Calculated properties

According to LDA, Zn2In3 (100) [No. 127] (10.8 Å thick) has a surface energy of 0.83 J/m².

At the LDA level, ordered In0.6Ga0.4As0.8Sb0.2 (010) [No. 8] (8.5 Å thick) (remark: doubtful: it includes the strain energy of another functional's geometry) shows a surface energy of 0.65 J/m².

At the PBEsol level, Y2ScGe2 (100) [No. 127] (7.3 Å thick) shows a surface energy of 1.64 J/m².

According to HSE06, NbCoNiAl (110) [No. 216] (8.3 Å thick) (remark: doubtful: it includes the strain energy of another functional's geometry) has a surface energy of 2.29 J/m².